Computed values

When a film with its surfaces parallel to the (001) planes of IrPt (≈8 Å thick, Ir → Co substitution at the outermost Ir sites) is calculated with r2SCAN, the net magnetization is 0.71 Bohr magnetons per atom. We ran HSE12 on the (101̄0) facet of F₆NiPd (R3̄) (t_film = 7.1 Å) and found that its ionisation energy is 8.97 eV. When the (101̄0) facet of hcp Ba (P6₃/mmc) (t_film = 7.5 Å) is calculated with optB88-vdW (remark: doubtful: it includes the strain energy of another functional's geometry), the surface energy σ is 0.41 J m-2. We ran r2SCAN+D3(BJ) on S₅Se₅Ta₂W₃ (Cm) and found that its cell parameter a is 12.77 Å, its unit cell dimension b is 3.297 Å and its c is 14.85 Å. When the (001) facet of Br₄Cl₂HfIn₂ (C2/m) (t_film = 11.9 Å) is calculated with r2SCAN+SOC, the CBM depth below vacuum is 3.58 eV. When Cu₂LiS₂Se₂Ta (P2) is calculated with PBEsol, the crystal density is 4.812 g/cm^3, the mean nearest-neighbour distance is 2.355 Å, the cell parameter a is 5.518 Å, the unit cell dimension b is 5.519 Å, the c is 6.090 Å and the β (conventional cell) is 92.59 °. We ran r2SCAN on a Co substitutional on Cu (Co_Cu) in BeCu₂S₄Si (I4̄2m) (substitution level 1/10) and found that its cell parameter a is 5.002 Å, its c is 10.60 Å, its average distance from the dopant site to its 4 nearest neighbors is 2.250 Å and its atomic volume change ΔΩ/Ω_0 is -0.113 %. When BiSc₂Se (R3m) is calculated with PET-OMAD-S (machine-learned potential), the bulk modulus B_0 is 74 GPa. When a Pb substitutional on Si (Pb_Si) (4-fold site) in MgPd₄Si₃Sr₂ (P4̄m2) (substitution level 1/12) is calculated with HSEsol, the mean density of states in a window of roughly ±0.4 eV centred on E_F is 0.390 states/eV per atom. When the (001) facet of Ag₃Sn₄ (C2/m) (t_film = 11.1 Å) is calculated with HSE12s, the computed band gap is 0.00 eV. When the (11-20) surface of RbMgIrCl6 (P312) (12.5 Å film) is calculated with PBEsol, the CBM depth below vacuum is 5.19 eV. We ran PBEsol on a film with its surfaces parallel to the (112̄0) planes of PtTeY₂ (roughly 12 angstroms thick, using the ordered phase's crystallographic axes, outermost platinum atoms replaced by iridium) and found that its mean nearest-neighbour distance is 2.803 Å, its vertical distance between the top and bottom atoms is 10.81 Å and its shortest interatomic distance between a substituted site and the remainder of the film is 2.646 Å. When an Ag substitutional on Hg (Ag_Hg) in HgK₂P₂Rb₂ (R3̄m) (substitution level 1/4) is calculated with HSE06, the computed widest band gap in the vicinity of the Fermi level is 0.774 eV, the total magnetization of the cell is 1 μB and the maximum site-projected spin moment is 0.172 μB. When a bismuth atom occupying an aluminum lattice site in B8 aluminium arsenide (dopant: Bi, 4.17%) is calculated with PBEsol, the mean density of states in a window of roughly ±0.4 eV centred on E_F is 0.244 states/eV per atom. We ran PBEsol on a F substitutional on O (F_O) (site 2 of 6) in Hf₅N₄O₆Zr (Cm) (with 8.33% fluorine) (remark: doubtful) and found that its total magnetization of the cell is 0.118 μB and its maximum site-projected spin moment is 0.017 μB. When a Nb substitutional on W (Nb_W) in MoS₂Se₂W (Pmn2₁) (substitution level 1/4) is calculated with r2SCAN+rVV10, the substitutional energy is -0.95 eV. We ran PBEsol on a film with its surfaces parallel to the (101̄0) planes of GaLaRh (roughly 12 angstroms thick, using the ordered phase's crystallographic axes, outermost lanthanum atoms replaced by neodymium) and found that its mean nearest-neighbour distance is 2.698 Å, its vertical distance between the top and bottom atoms is 10.91 Å and its shortest interatomic distance between a substituted site and the remainder of the film is 2.828 Å. We ran r2SCAN on Br₃Cl₃Rb₂Zr (Fmm2) and found that its volume is 32.2 Å³ per atom. When Al₅Rh₄Ru (P4/mmm) is calculated with PET-MAD-S 1.6 (machine-learned potential), the frequency of the lowest Γ-point optical mode (negative values denote imaginary frequencies) is 78.98 1/cm. When a neutral Ga-on-Bi antisite (Ga_Bi) in BiGaO₃ (Pnma) (40 atoms/cell) is calculated with r2SCAN, the average outward relaxation of the first-neighbor shell around the defect is -0.102 Å and the maximum host-atom displacement is 0.593 Å. We ran r2SCAN+rVV10 on a free-standing 2D crystal of Bi₂MgTe₄ (R3̄m) (1-layer) and found that its CBM depth below vacuum is 3.95 eV. When a S substitutional on Te (S_Te) in RhTe₂Y₆ (P31m) (substitution level 1/6) is calculated with HSE06, the substitutional energy is 0.14 eV. When AsCuPd₅ (P4/mmm) is calculated with r2SCAN, the mean density of states in a window of roughly ±0.4 eV centred on E_F is 0.561 states/eV per atom. When a Zr substitutional on Ti (Zr_Ti) in Cu₄In₂MnTi (P4/mmm) (substitution level 1/4) is calculated with r2SCAN, the mean density of states in a window of roughly ±0.4 eV centred on E_F is 0.370 states/eV per atom, the spin polarisation in the vicinity of the Fermi level is 7.99 %, the total magnetization of the cell is 17.48 μB and the maximum site-projected spin moment is 4.109 μB.